## ZrNbAl4 (P6/mmm)
RPA@r2SCAN results
E_form: -0.33 eV per atom

## Te2SeSO8 (Cm)
GGA-PBEsol results
E_form: -1.01 eV per atom

## SrLa2S2H4 (I4/mmm)
PBEsol+D3(BJ)+SOC results
E_form: -1.36 eV per atom

## BeZn2SeTe2 (P3m1)
PET-OMat-S+D3(BJ) (machine-learned potential) results
E_form: -0.44 eV per atom

## BaMg2P2 (Fddd)
GGA-PBEsol results
E_form: -0.90 eV per atom

## Ga3AlAs4 (P3m1)
r2SCAN+D3(BJ) results
E_form: -0.47 eV per atom

## BeMgCd2Te4 (Cm)
r2SCAN meta-GGA results
E_form: -0.62 eV per atom

## Mo3Al5 (Cmmm)
BEEF-vdW results
remark: doubtful: it includes the strain energy of another functional's geometry
E_form: -0.17 eV per atom

## SrAg2S2 (I4/mmm)
MS1 results
E_form: -0.82 eV per atom

## Ba2PdCuSb2 (P-6m2)
GGA-PBEsol results
E_form: -0.81 eV per atom

## La2Al3Sn (Pmm2)
r2SCAN meta-GGA results
E_form: -0.63 eV per atom

## KBr3 (R-3m)
PET-OMAD-S (machine-learned potential) results
E_form: -1.03 eV per atom

## Cu2CoHfSe4 (I-42m)
HSE06 hybrid DFT results
remark: doubtful: it includes the strain energy of another functional's geometry
E_form: -0.73 eV per atom

## Cs2HSeI (P21/m)
DFT-LDA results
remark: doubtful: it includes the strain energy of another functional's geometry
E_form: -1.16 eV per atom

## RePt8 (I4/mmm)
vdW-DF2 results
E_form: -0.03 eV per atom

## SrIn4 (I4/mmm)
PET-MAD-S 1.6 (machine-learned potential) results
E_form: -0.41 eV per atom

## Hf2ZrSe4S2 (Cm)
mBEEF results
E_form: -1.43 eV per atom

## HgZn5Se6 (C222)
GGA-PBEsol results
E_form: -0.58 eV per atom

## Pt4GeSi (P4/mmm)
AM05 results
E_form: -0.59 eV per atom

## γ2′-CdAu
HSE06 hybrid DFT results
remark: doubtful: it includes the strain energy of another functional's geometry
E_form: -0.21 eV per atom
measured: CdAu (phase not stated): formation enthalpy -9.28 kcal/mol (298.15 K)

## InGa3PSb3 (R3m)
r2SCAN meta-GGA results
E_form: -0.23 eV per atom

## W3Ta (Pm-3n)
OFR2 results
E_form: 0.12 eV per atom

## RbSi (P3m1)
HSE06+D3(BJ) results
remark: doubtful: it includes the strain energy of another functional's geometry
E_form: 0.11 eV per atom

## MgSn4Se5 (C2/m)
HSE06 hybrid DFT results
E_form: -0.57 eV per atom